We ran r2SCAN on antiperovskite Mn3NNi(111) surface (half a plane of N termination above Mn3Ni) and found that its moment within spheres of topmost atoms (Ni) is 0.54 μB.

When the (010) surface plane of bonshtedtite (CFeNa3O7P) (half a plane of Na termination above O) is calculated with r2SCAN+U, the moment within spheres of topmost atoms (Fe) is 3.33 μB.

When EuSn(110) surface (Cmcm, no. 63) (Eu termination above Sn) is calculated with r2SCAN, the moment within spheres of topmost atoms (Eu) is 6.99 μB.

We ran r2SCAN+U on O3TiV(10-11) surface (R-3, no. 148) (O termination above V) and found that its moment within spheres of topmost atoms (V) is 1.98 μB.

When rock-salt MnTe(111) surface (half a plane of Mn termination above Te) is calculated with r2SCAN+rVV10, the moment within spheres of topmost atoms (Mn) is 3.87 μB.

When the (110) surface of β-BiFeO3 (Pnma) (ending in Bi over half a plane of O, O and O) is calculated with r2SCAN+U, the moment within spheres of topmost atoms (Fe) is 3.70 μB.

When the (011) surface of Ag2Cu(NO3)4 (P-1) (ending in 2 O over O) is calculated with r2SCAN, the moment within spheres of topmost atoms (Cu) is 0.65 μB.

When CoGa5U(001) surface (P4/mmm, no. 123) (half a plane of Co termination above 2 Ga) is calculated with r2SCAN, the moment within spheres of topmost atoms (Co) is 0.26 μB.

We ran r2SCAN on Co2InPr(100) surface (Pmma, no. 51) (half a plane of Co termination above PrCoIn) (remark: 4f moments left out) and found that its moment within spheres of topmost atoms (Co) is 2.05 μB.

When antiperovskite Mn3NRh(110) surface (Pm-3m, no. 221) (half a plane of Mn termination above MnRhN) is calculated with r2SCAN, the moment within spheres of topmost atoms (Mn) is 3.79 μB.

When B-phase O2V(100) surface (O termination above V and 2 O) is calculated with r2SCAN, the moment within spheres of topmost atoms (V) is 0.74 μB.

We ran r2SCAN on CrSiZr(100) surface (Pnma, no. 62) (Zr termination above Cr) and found that its moment within spheres of topmost atoms (Cr) is 3.38 μB.

When O6RuSrTa(0001) surface (P312, no. 149) (half a plane of Sr termination above 3 O) is calculated with r2SCAN, the moment within spheres of topmost atoms (Ru) is 1.55 μB.

When Ga4HoTi2(101) surface (I4/mmm, no. 139) (2 Ga termination above Ti) is calculated with r2SCAN (remark: 4f moments left out), the moment within spheres of topmost atoms (Ti) is 0.98 μB.

We ran r2SCAN on lacunar spinel AlS8V4(110) surface (F-43m, no. 216) (S termination above S and V) and found that its moment within spheres of topmost atoms (V) is 0.39 μB.

When Mg2Ni9Y(01-12) surface (R-3m, no. 166) (3 Ni termination above Mg) is calculated with r2SCAN, the moment within spheres of topmost atoms (Ni) is 0.60 μB.

When As2Eu4O(103) surface (I4/mmm, no. 139) (half a plane of Eu termination above As) is calculated with r2SCAN+rVV10, the moment within spheres of topmost atoms (Eu) is 6.79 μB.

We ran r2SCAN on the (110) surface of TbCr4Al8 (I4/mmm) (ending in half a plane of Cr over 2 Al) (remark: 4f moments left out) and found that its moment within spheres of topmost atoms (Cr) is 3.41 μB.

We ran r2SCAN on GdNbO4(010) surface (C2/c, no. 15) (2 O termination above Gd) and found that its moment within spheres of topmost atoms (Gd) is 6.85 μB.

When AgB2O16S4(110) surface (P-1, no. 2) (O termination above half a plane of O, S (out of SO), O (out of SO), half a plane of O, O, B, S, O and O) is calculated with r2SCAN, the moment within spheres of topmost atoms (Ag) is 0.43 μB.

When As2O8SrV(001) surface (C2/m, no. 12) (half a plane of Sr termination above O) is calculated with r2SCAN+U, the moment within spheres of topmost atoms (V) is 0.79 μB.

When O4PYb(110) surface (I41/amd, no. 141) (2 O termination above YbP) is calculated with r2SCAN, the moment within spheres of topmost atoms (Yb) is 0.88 μB.

We ran r2SCAN on the (100) surface of tetragonal Fe3B (I-4) (ending in Fe over B) and found that its moment within spheres of topmost atoms (Fe) is 2.60 μB.

We ran r2SCAN on full-Heusler AlCo2Cr(110) surface (AlCo2Cr termination above AlCo2Cr) and found that its moment within spheres of topmost atoms (Co) is 1.26 μB and its moment within spheres of topmost atoms (Cr) is 2.47 μB.